First-principles data

r2SCAN+rVV10 run on hydroxylated β-Ga2O3(010), with 5.8 terminal OH and 5.8 bridging OH per nm², after adsorbing 5.8 HF per nm², 1.37 nm² cell (remark: from a provisional projection; the starting surface has a lower form) finished: average ICOHP of the H-O bonds for added H coordinated to 1 O = -8.12 eV, ⟨ICOBI⟩(H–O), added H, CN_O = 1 = 0.63
r2SCAN+rVV10 run on hydroxylated α-Al2O3(1-102), with 4.1 terminal OH and 4.1 bridging OH per nm², after adsorbing 4.9 HCl per nm², surface area of 1.22 nm² per cell (remark: from a provisional projection; the starting surface has a lower form) finished: average ICOHP of the H-O bonds for added H coordinated to 1 O = -8.75 eV, ⟨ICOBI⟩(H–O), added H, CN_O = 1 = 0.72